We ran GGA-PBEsol on a neutral Si vacancy (VSi) (site 3 of 11) in Ge4Si11C (Cm, monoclinic) (32-atom cell) and found that its average nearest-neighbor outward relaxation at the defect site is 0.083 Å and its displacement d_max of the most displaced host atom is 0.478 Å.
We ran r²SCAN on a neutral Pb vacancy (VPb) in YbPb (P4/mmm, tetragonal) (32-atom cell) and found that its average nearest-neighbor outward relaxation at the defect site is -0.008 Å and its displacement d_max of the most displaced host atom is 0.115 Å.
We ran r²SCAN+D3(BJ) on a neutral Ca vacancy (VCa) in Ca2CdI6 (P-31m, trigonal) (27-atom cell) and found that its average nearest-neighbor outward relaxation at the defect site is 0.028 Å and its displacement d_max of the most displaced host atom is 0.789 Å.
When a neutral As vacancy (VAs) in La2CdZnAs2O2 (P-4m2, tetragonal) (32-atom cell) is calculated with r²SCAN, the average nearest-neighbor outward relaxation at the defect site is -0.208 Å and the displacement d_max of the most displaced host atom is 0.649 Å.
When a neutral Ga vacancy (VGa) (site 3 of 3) in Y2PdCu3Ga4 (P-4m2, tetragonal) (30-atom cell) is calculated with r²SCAN, the average nearest-neighbor outward relaxation at the defect site is -0.314 Å and the displacement d_max of the most displaced host atom is 0.607 Å.
We ran r²SCAN on a neutral Ti vacancy (Vac(Ti)) in Zr2Ti2VC5 (R-3m, rhombohedral) (40-atom cell) and found that its average nearest-neighbor outward relaxation at the defect site is 0.075 Å and its displacement d_max of the most displaced host atom is 0.093 Å.
We ran r²SCAN on a neutral Ba vacancy (VBa) (site 2 of 2) in Ba2BiNbO6 (R3, rhombohedral) (30-atom cell) and found that its average nearest-neighbor outward relaxation at the defect site is 0.226 Å and its displacement d_max of the most displaced host atom is 0.656 Å.
When a neutral Rh vacancy (VRh) (5-fold site) in LaRh2P2 (I4/mmm, tetragonal) (30-atom cell) is calculated with r²SCAN, the average nearest-neighbor outward relaxation at the defect site is 0.055 Å and the displacement d_max of the most displaced host atom is 0.103 Å.